Simulation summary

With PBEsol, we obtain for SnCdPb2S4 (R-3m) an elastic constant C33 of 93.28 GPa, an elastic constant C44 of 35.62 GPa, a Poisson's ratio (Hill average) of 0.317, a longitudinal speed of sound in a polycrystal of 3.877 km/s, a transverse speed of sound in a polycrystal of 2.005 km/s and an elastic Debye temperature of 233.0 K.
With HSEsol, we obtain for Ta2PtPd (Cmmm) (+1.5% biaxial strain in the (001) plane, other dimensions held) a lowest optical phonon at the zone centre (negative if imaginary) of 54.28 cm⁻¹.
With r²SCAN, we obtain for Zn3HgSe4 (Amm2) a volume of 25.6 Å³ per atom.
Calculations on KLiMgTe2 (P3m1) with SCAN0 yield a calculated band gap of 3.64 eV.
Calculations on stannite-type ZnCu2SiTe4 (under uniaxial strain of -1.5% in the [110] direction) with r²SCAN yield a mean transverse strain of 0.420 %.
With mTASK, we obtain for BiLaCs2Te4 (P2/m) a calculated smallest direct gap of 2.610 eV.
Calculations on Pb2SrBa3S8 (C2) with HISS yield a volume of 30.0 Å³ per atom.
With HSE06, we obtain for AlNb (Cmmm) (remark: doubtful: it includes the strain energy of another functional's geometry) a formation energy of -0.38 eV per atom.
Calculations on Ga3Pt2PdZr3Li3 (Imm2) with r2SCAN+D3(BJ)-ATM yield a formation energy of -0.86 eV per atom.
With r²SCAN, we obtain for InMgRbBr6 (P312) a density of 3.631 g/cm³, a mean distance to the nearest neighbour of 2.769 Å, a lattice constant a of 6.933 Å, a lattice constant c of 7.734 Å and a mean distance from the Mg site to its 6 nearest neighbours of 2.683 Å.
With PBEsol, we obtain for SnLiCsF6 (P312) (remark: doubtful) a hole mass (harmonic mean over directions) of 3.099 m_e.
With PET-OMAD-S (machine-learned potential), we obtain for Mg3CdSe4 (Cm) a transverse speed of sound in a polycrystal of 1.754 km/s and an elastic Debye temperature of 197.4 K.
With r2SCAN+SOC, we obtain for InNbHf (I4mm) a density of states within about 0.2 eV of the Fermi level of 1.005 states/eV per atom and a mean Fermi velocity of 2.411 10⁵ m/s.
With r2SCAN+rVV10, we obtain for InRh2Cd (Fm-3m) a volume of 16.1 Å³ per atom.
With rev-vdW-DF2, we obtain for In3Ag2 (P-3m1) a volume of 23.8 Å³ per atom.
Calculations on Be4Te3O (P-43m) with AM05 yield a lowest optical phonon at the zone centre (negative if imaginary) of 98.54 cm⁻¹.